DFT results

compound & space group & method & remark & shear modulus (Hill average) [GPa] & Young's modulus (Hill average) [GPa] & elastic constant C11 [GPa] & elastic constant C12 [GPa] & elastic constant C13 [GPa] & elastic constant C33 [GPa] \\
\hline
Ag3AsS3Te & R3m & PET-MAD-S 1.6 (machine-learned potential) & doubtful: it relaxed to a cell whose proportions differ from the given one's by over 8% & 3.76 & 10.18 & 36.90 & 17.11 & 8.99 & 6.67 \\